Simulation summary

crystal & theory & remark & D(0 K) [eV] \\
\hline
gas-phase cleavage of the parent ion AlHI⁺ into the fragment ion AlI⁺ and atomic H & ωB97M-V//ωB97X-D3(BJ) & not checked against measurements & 3.14 \\